{"formula": "MgAg2Zn", "sg": "P4/mmm", "xc": "PET-OMat-S (machine-learned potential)", "bulk modulus [GPa]": 71}